Computed values

crystal, system, theory, mean separation of the defect's nitrogen atom from 4 neighbouring zirconium atoms [angstrom]
m-zirconium dioxide, "N at the O position, C1-symmetric defect at the 4-fold O site, q = -1", HSE06 at r2SCAN's lattice, 2.152